Calculated properties

Hf2O8TiZr (#6) (-2.4% [001] uniaxial strain) was studied in PBEsol (remark: doubtful), where its hole conductivity effective mass (directional harmonic mean) equals 1.344 m_0.